First-principles data

TcSiP in Cmc2$_1$ by r2SCAN -> ρ$_{calc}$ 6.07 g/cc, signed distance to the hull of all other phases (positive above) 42 meV per atom, cohesive energy (E$_{coh}$) 5.29 eV/atom
intermetallic CaCu$_2$Al$_2$ in I4/mmm by r2SCAN -> ρ$_{calc}$ 4.15 g/cc, signed distance to the hull of all other phases (positive above) 45 meV per atom, cohesive energy (E$_{coh}$) 3.70 eV/atom, Fermi-level density of states 0.48 per eV per atom
Ti$_2$SiAsTe$_2$ in P$\bar{4}$m2 by rev-vdW-DF2 -> ρ$_{calc}$ 6.03 g/cc, signed distance to the hull of all other phases (positive above) 39 meV per atom, Fermi-level density of states 0.38 per eV per atom
Ge$_3$TeI$_2$Br$_2$ in C2 by r2SCAN -> ρ$_{calc}$ 4.71 g/cc, signed distance to the hull of all other phases (positive above) 40 meV per atom, cohesive energy (E$_{coh}$) 2.70 eV/atom
coloradoite (HgTe) by r²SCAN+rVV10 -> ρ$_{calc}$ 7.84 g/cc, signed distance to the hull of all other phases (positive above) -157 meV per atom, cohesive energy (E$_{coh}$) 1.78 eV/atom, Fermi-level density of states 0.00 per eV per atom [experiment: density 8.12 g/cm³ (zincblende, calculated from unit cell), cohesive energy 295 kJ/mol (heats of formation)]
Rb$_3$K$_8$Ca$_2$H$_7$ (rubidium potassium calcium hydride) in I4/mmm by r2SCAN -> ρ$_{calc}$ 1.32 g/cc, signed distance to the hull of all other phases (positive above) 32 meV per atom, cohesive energy (E$_{coh}$) 1.74 eV/atom, Fermi-level density of states 0.32 per eV per atom
Cs$_2$Te$_2$Br in I4/mmm by PBEsol -> ρ$_{calc}$ 4.98 g/cc, Fermi-level density of states 0.15 per eV per atom
K$_4$H$_3$(OH) in Cm by vdW-DF-cx -> ρ$_{calc}$ 1.65 g/cc
intermetallic Rh$_2$Pd$_2$Be$_3$Al in P4/mmm by PBEsol -> ρ$_{calc}$ 8.62 g/cc, Fermi-level density of states 0.17 per eV per atom
Sr$_3$Cu$_2$O$_6$ (strontium copper oxide) in I4/mmm by r2SCAN -> ρ$_{calc}$ 5.50 g/cc, signed distance to the hull of all other phases (positive above) 62 meV per atom, cohesive energy (E$_{coh}$) 4.73 eV/atom, Fermi-level density of states 0.17 per eV per atom
LaRuGeSi in Cmcm by r2SCAN -> ρ$_{calc}$ 7.13 g/cc, signed distance to the hull of all other phases (positive above) -28 meV per atom, cohesive energy (E$_{coh}$) 5.60 eV/atom, Fermi-level density of states 0.34 per eV per atom
Li$_2$Ti$_4$N$_5$ (lithium titanium nitride) in C2/m by r2SCAN -> ρ$_{calc}$ 4.03 g/cc, signed distance to the hull of all other phases (positive above) 133 meV per atom, cohesive energy (E$_{coh}$) 5.68 eV/atom, Fermi-level density of states 0.29 per eV per atom
MgGeF6 in R-3 by r2SCAN -> ρ$_{calc}$ 3.69 g/cc, signed distance to the hull of all other phases (positive above) -120 meV per atom, cohesive energy (E$_{coh}$) 4.50 eV/atom
Li4SnSb3 in P4/mmm by r²SCAN+rVV10 -> ρ$_{calc}$ 5.01 g/cc, signed distance to the hull of all other phases (positive above) 63 meV per atom, cohesive energy (E$_{coh}$) 2.72 eV/atom, Fermi-level density of states 0.24 per eV per atom
scheelite-type HfSiO$_4$ in I4$_1$/a by r2SCAN -> ρ$_{calc}$ 7.71 g/cc, signed distance to the hull of all other phases (positive above) 71 meV per atom, cohesive energy (E$_{coh}$) 7.11 eV/atom [experiment: density 7.76 g/cm³ (scheelite type)]
tetragonal BBr4Na in I-42m by r2SCAN -> ρ$_{calc}$ 3.38 g/cc, signed distance to the hull of all other phases (positive above) 28 meV per atom, cohesive energy (E$_{coh}$) 3.06 eV/atom